formula & symmetry & system & theory & remark & result \\
\hline
aluminium arsenide & - & Ge-for-As substitution (GeAs), 1 × 10^20 defects per cm^3, each with charge +1 and 2 unpaired electrons, no phonon scattering by free carriers & r²SCAN + T-matrix and Boltzmann transport & this method missed its lab check on dopants that give free carriers; leaves out scattering by the defect's spin or reorientation; rough, as its electronic state depends on the k-points; sensitive to a small gap between the defect's levels & κL (300 K, defect mass perturbation only) 100 W m⁻¹ K⁻¹ \\
β-trisilicon tetranitride & No. 176 & Zn interstitial defect (Zn_i), neutral defects at 1e20 cm⁻³ & HSE06 (partly with r²SCAN force constants) + T-matrix and Boltzmann transport & the same calculation in r2SCAN missed its lab check; this method makes the pure crystal's conductivity far too high; rough, as an atom is too loosely held to be harmonic & phonon thermal conductivity normal to the c-axis at 300 K 83.5 W m⁻¹ K⁻¹; κL ∥ c at 300 K 183 W m⁻¹ K⁻¹ \\
wurtzite AlN & P63mc & Ni on Al's site, charge -1, 2 unpaired electrons, no free-carrier scattering, 1e20 defects/cm³, averaged over directions & r²SCAN + T-matrix and Boltzmann transport & this method missed its lab check on dopants that give free carriers; leaves out scattering by the defect's spin or reorientation & κL (300 K, defect mass perturbation only) 220 W m⁻¹ K⁻¹ \\
gallium(III) antimonide & - & O-for-Sb substitution (OSb), 1E20 defects/cm3 of charge -1, O relaxes away from the ideal site, phonon scattering by carriers not included & PBEsol (partly with r²SCAN force constants) + T-matrix and Boltzmann transport & the same calculation in r2SCAN missed its lab check on dopants that give free carriers; from a small supercell, whose images affect the defect strongly; the host's gap nearly or wholly closes in this functional; sensitive to a small gap between the defect's levels & κL (300 K, defect mass perturbation only) 22.6 W m⁻¹ K⁻¹ \\
sapphire (aluminum(III) oxide) & - & C-for-Al substitution (CAl), q = -1, defect density 1×10²⁰ cm⁻³, without phonon-carrier scattering, orientational average & r²SCAN + T-matrix and Boltzmann transport & this method missed its lab check on dopants that give free carriers & κL (300 K, defect mass perturbation only) 38.6 W m⁻¹ K⁻¹ \\
monoclinic gallium sesquioxide & - & Cr-for-Ga substitution (CrGa), octahedrally coordinated Ga site, +1 charge state, spin with 2 unpaired electrons, without carrier scattering, 1e20 cm⁻³ defects, averaged over crystal directions & HSE06 (partly with r²SCAN force constants) + T-matrix and Boltzmann transport & the same calculation in r2SCAN missed its lab check on dopants that give free carriers; the defect's scattering is probably a little low; leaves out scattering by the defect's spin or reorientation; the change in the bonds probably reaches beyond the atoms calculated & κ_lat at 300 K with the defect modeled as a pure force-constant perturbation 14.1 W m⁻¹ K⁻¹ \\
4H-carborundum & - & Ti-for-C substitution (TiC), 4H, hexagonal C site, q=+1, 1 unpaired e⁻, Ti in a vacancy–interstitial-like position, 1·10²⁰ defects per cm³, free-carrier scattering neglected, orientation average & PBEsol (partly with r²SCAN force constants) + T-matrix and Boltzmann transport & the same calculation in r2SCAN missed its lab check on dopants that give free carriers; the defect's scattering is probably a little low; leaves out scattering by the defect's spin or reorientation; from a small supercell, whose images affect the defect strongly & κ_lat at 300 K with the defect modeled as a pure force-constant perturbation 164 W m⁻¹ K⁻¹ \\
wurtzite GaN & P63mc & interstitial As, charge +3, no free-carrier scattering, averaged over directions & PBEsol (partly with r²SCAN force constants) + T-matrix and Boltzmann transport & the same calculation in r2SCAN missed its lab check on dopants that give free carriers; the defect's scattering is probably a little low; rough, as an atom is too loosely held to be harmonic & phonon thermal conductivity at 300 K and a defect density of 1 × 10¹⁷ cm⁻³ 224 W m⁻¹ K⁻¹; phonon heat conductivity for 1 × 10¹⁸ defects per cubic centimetre at 300 K 216 W m⁻¹ K⁻¹; lattice thermal conductivity (LTC) with 1 × 10^19 defects/cm^3 at T = 300 K 168 W m⁻¹ K⁻¹; 300 K lattice thermal conductivity at a defect density of 1E20 cm-3 70.0 W m⁻¹ K⁻¹ \\
bixbyite diindium trioxide & - & Zn-for-In substitution (ZnIn), site In (C2), q = +3, 2 unpaired electrons, free-carrier scattering off, N_def = 1×10²⁰/cm³ & HSE06 (partly with r²SCAN force constants) + T-matrix and Boltzmann transport & the same calculation in r2SCAN missed its lab check on dopants that give free carriers; the defect's scattering is probably a little low; leaves out scattering by the defect's spin or reorientation; rough, as an atom is too loosely held to be harmonic & κ_lat at 300 K with the defect modeled as a pure force-constant perturbation 8.49 W m⁻¹ K⁻¹ \\
zinc monoselenide & - & Fe interstitial defect (Fe_i), 1 × 10^20 defects per cm^3, each with charge +1 and 3 unpaired electrons, no phonon scattering by free carriers & PBEsol (partly with r²SCAN force constants) + T-matrix and Boltzmann transport & the same calculation in r2SCAN missed its lab check on dopants that give free carriers; the defect's scattering is probably a little low; leaves out scattering by the defect's spin or reorientation & phonon thermal conductivity at 300 K including only the defect's force-constant perturbation and not its mass 12.6 W m⁻¹ K⁻¹ \\
rhombohedral IGZO & No. 160 & Sb-for-Zn substitution (SbZn), ordered model, q = +1, n_def = 1×10²⁰ cm⁻³, without phonon-carrier scattering & r²SCAN + T-matrix and Boltzmann transport & this method missed its lab check on dopants that give free carriers; the defect's scattering is probably a little low; the real, disordered material conducts heat much less well & κL ∥ c at 300 K 8.32 W m⁻¹ K⁻¹ \\
zincblende GeSi & - & Rh-for-Si substitution (RhSi), ordered cell, neutral defect with 1 unpaired spin, defect density 1e20 cm⁻³ & r²SCAN + T-matrix and Boltzmann transport & this method missed its lab check; leaves out scattering by the defect's spin or reorientation; rough, as its electronic state depends on the k-points; the real, disordered material conducts heat much less well & κL (300 K, defect mass perturbation only) 65.8 W m⁻¹ K⁻¹; κ_lat at 300 K with the defect modeled as a pure force-constant perturbation 31.1 W m⁻¹ K⁻¹ \\
germanium & - & Mn substitutional (MnGe), charge state 0, 3 unpaired spins, defect concentration 1e20 cm⁻³ & r²SCAN + T-matrix and Boltzmann transport & this method missed its lab check; leaves out scattering by the defect's spin or reorientation & phonon thermal conductivity at 300 K with mean free paths limited to 20 nm by boundary scattering 6.38 W m⁻¹ K⁻¹; phonon thermal conductivity at 300 K with mean free paths limited to 100 nm by boundary scattering 11.5 W m⁻¹ K⁻¹; phonon thermal conductivity at 300 K with mean free paths limited to 1000 nm by boundary scattering 17.5 W m⁻¹ K⁻¹ \\
zinc-blende BP & F-43m & Cu on B's site, charge -2, no free-carrier scattering, 1e20 defects/cm³ & HSE06 (partly with r²SCAN force constants) + T-matrix and Boltzmann transport & the same calculation in r2SCAN missed its lab check on dopants that give free carriers; from a small supercell, whose images affect the defect strongly & phonon thermal conductivity at 300 K with mean free paths limited to 20 nm by boundary scattering 26.6 W m⁻¹ K⁻¹; phonon thermal conductivity at 300 K with mean free paths limited to 100 nm by boundary scattering 57.0 W m⁻¹ K⁻¹; phonon thermal conductivity at 300 K with mean free paths limited to 1000 nm by boundary scattering 93.6 W m⁻¹ K⁻¹ \\
m-zirconium(IV) oxide & - & Ge-for-Zr substitution (GeZr), defect charge q = 0, orientation-averaged & r²SCAN + T-matrix and Boltzmann transport & this method missed its lab check; the host's anharmonic force constants fit less well than usual & phonon thermal conductivity at 300 K and a defect density of 1 × 10¹⁷ cm⁻³ 10.8 W m⁻¹ K⁻¹; phonon heat conductivity for 1 × 10¹⁸ defects per cubic centimetre at 300 K 10.8 W m⁻¹ K⁻¹; lattice thermal conductivity (LTC) with 1 × 10^19 defects/cm^3 at T = 300 K 10.6 W m⁻¹ K⁻¹; 300 K lattice thermal conductivity at a defect density of 1E20 cm-3 9.46 W m⁻¹ K⁻¹; lattice thermal conductivity at 300 K for a defect concentration of 1 × 10²¹ cm⁻³ 5.97 W m⁻¹ K⁻¹ \\
cubic boron nitride & No. 216 & Fe-for-B substitution (FeB), 1 × 10^20 defects per cm^3, each with charge -1 and 4 unpaired electrons, no phonon scattering by free carriers & r²SCAN + T-matrix and Boltzmann transport & this method missed its lab check on dopants that give free carriers; leaves out scattering by the defect's spin or reorientation & κL (300 K, defect mass perturbation only) 379 W m⁻¹ K⁻¹ \\
elemental silicon & - & Mn substitutional (MnSi), charge state +1, 2 unpaired electrons, free-carrier scattering neglected & r²SCAN + T-matrix and Boltzmann transport & this method missed its lab check on dopants that give free carriers; leaves out scattering by the defect's spin or reorientation & phonon thermal conductivity at 300 K and a defect density of 1 × 10¹⁷ cm⁻³ 164 W m⁻¹ K⁻¹; phonon heat conductivity for 1 × 10¹⁸ defects per cubic centimetre at 300 K 160 W m⁻¹ K⁻¹; lattice thermal conductivity (LTC) with 1 × 10^19 defects/cm^3 at T = 300 K 136 W m⁻¹ K⁻¹; 300 K lattice thermal conductivity at a defect density of 1E20 cm-3 76.2 W m⁻¹ K⁻¹ \\
indium monoarsenide & - & Cr-for-In substitution (CrIn), 1 × 10^20 defects per cm^3, each with charge +1 and 2 unpaired electrons, no phonon scattering by free carriers & PBEsol (partly with r²SCAN force constants) + T-matrix and Boltzmann transport & the same calculation in r2SCAN missed its lab check on dopants that give free carriers; the defect's scattering is probably a little low; leaves out scattering by the defect's spin or reorientation; the host's gap nearly or wholly closes in this functional; sensitive to a small gap between the defect's levels & phonon thermal conductivity at 300 K with mean free paths limited to 20 nm by boundary scattering 2.60 W m⁻¹ K⁻¹; phonon thermal conductivity at 300 K with mean free paths limited to 100 nm by boundary scattering 5.01 W m⁻¹ K⁻¹; phonon thermal conductivity at 300 K with mean free paths limited to 1000 nm by boundary scattering 9.17 W m⁻¹ K⁻¹ \\
monoclinic hafnium(IV) oxide & No. 14 & P-for-O substitution (PO), threefold-coordinated O site, -1 charge state, off-center P, free-carrier scattering neglected, defect concentration 1×10²⁰ cm⁻³, directionally averaged & HSE06 (partly with r²SCAN force constants) + T-matrix and Boltzmann transport & the same calculation in r2SCAN missed its lab check on dopants that give free carriers; the host's anharmonic force constants fit less well than usual & κL (300 K, defect mass perturbation only) 12.9 W m⁻¹ K⁻¹ \\
magnesium monoxide & - & As interstitial defect (As_i), charge state -1, free-carrier scattering neglected & HSE06 (partly with r²SCAN force constants) + T-matrix and Boltzmann transport & the same calculation in r2SCAN missed its lab check on dopants that give free carriers; the defect's scattering is probably a little low & phonon thermal conductivity at 300 K and a defect density of 1 × 10¹⁷ cm⁻³ 54.8 W m⁻¹ K⁻¹; phonon heat conductivity for 1 × 10¹⁸ defects per cubic centimetre at 300 K 54.1 W m⁻¹ K⁻¹; lattice thermal conductivity (LTC) with 1 × 10^19 defects/cm^3 at T = 300 K 48.7 W m⁻¹ K⁻¹; 300 K lattice thermal conductivity at a defect density of 1E20 cm-3 28.8 W m⁻¹ K⁻¹; lattice thermal conductivity at 300 K for a defect concentration of 1 × 10²¹ cm⁻³ 9.56 W m⁻¹ K⁻¹ \\
zinc monoxide & - & C interstitial defect (C_i), defect charge +1, spin moment 1 μB, n_def = 1×10²⁰ cm⁻³, scattering by free carriers excluded, direction-averaged & r²SCAN + T-matrix and Boltzmann transport & this method missed its lab check on dopants that give free carriers; the defect's scattering is probably a little low; leaves out scattering by the defect's spin or reorientation; rough, as an atom is too loosely held to be harmonic & phonon thermal conductivity at 300 K including only the defect's force-constant perturbation and not its mass 31.2 W m⁻¹ K⁻¹ \\
gallium monoarsenide & - & P interstitial defect (P_i), 1E20 defects/cc, defect charge -1, free-carrier scattering off & PBEsol (partly with r²SCAN force constants) + T-matrix and Boltzmann transport & the same calculation in r2SCAN missed its lab check on dopants that give free carriers; the defect's scattering is probably a little low; from a small supercell, whose images affect the defect strongly & phonon thermal conductivity at 300 K including only the defect's force-constant perturbation and not its mass 16.4 W m⁻¹ K⁻¹ \\
zincblende aluminum monophosphide & - & Fe-for-Al substitution (FeAl), charge state 0, 5 unpaired spins, defect concentration 1e20 cm⁻³ & PBEsol (partly with r²SCAN force constants) + T-matrix and Boltzmann transport & the same calculation in r2SCAN missed its lab check; leaves out scattering by the defect's spin or reorientation & phonon thermal conductivity at 300 K with mean free paths limited to 20 nm by boundary scattering 9.96 W m⁻¹ K⁻¹; phonon thermal conductivity at 300 K with mean free paths limited to 100 nm by boundary scattering 20.1 W m⁻¹ K⁻¹; phonon thermal conductivity at 300 K with mean free paths limited to 1000 nm by boundary scattering 36.0 W m⁻¹ K⁻¹ \\
zinc telluride & - & As-for-Te substitution (AsTe), 1E20 defects/cc, defect charge -1, free-carrier scattering off & r²SCAN + T-matrix and Boltzmann transport & this method missed its lab check on dopants that give free carriers & κL (300 K, defect mass perturbation only) 17.0 W m⁻¹ K⁻¹ \\